First-principles data

With r2SCAN, we obtain for a Zn atom (bonded to 4 O; 3.73 Å from the defect) at interstitial H (charge -1; as a hydroxyl; nearest metals Ga at 2.4 Å, Ga at 2.4 Å, In at 3.0 Å, In at 3.0 Å and Zn at 3.3 Å) in amorphous 3:1:1 indium-gallium-zinc oxide (remark: such values missed their lab check; a learned potential made the glass; metals trap two of the electrons, and in HSE06 such forms are almost never as stable as charge +1; includes a lasting rearrangement of the glass) a nuclear quadrupole coupling constant C_Q of ⁶⁷Zn of -12.9 MHz and a η (EFG) of 0.58.